DFT results

When the N₂H₅⁺ cation in water (singlet, protonated at amine N; ligand, in any protonation state: hydrazine) is calculated with B3LYP-D4/C-PCM with 12 explicit outer waters, the mean number of hydrogen bonds accepted from the solute by outer-shell water molecules is 4 and the mean number of H-bonds accepted by the solute from the outer waters is 1.
When the C₆H₁₀NO₆⁺ cation in water (singlet, protonated at amine N and carboxyl O ×3; ligand, in any protonation state: nitrilotriacetate) is calculated with B3LYP-D4/C-PCM with 12 explicit outer waters, the mean number of hydrogen bonds accepted from the solute by outer-shell water molecules is 3.7 and the mean number of H-bonds accepted by the solute from the outer waters is 4.7.
When the C₃H₈NO₂⁺ cation in water (singlet, protonated at amine N and carboxyl O; ligand, in any protonation state: β-alaninate) is calculated with B3LYP-D4/C-PCM with 12 explicit outer waters, the mean number of hydrogen bonds accepted from the solute by outer-shell water molecules is 3 and the mean number of H-bonds accepted by the solute from the outer waters is 2.3.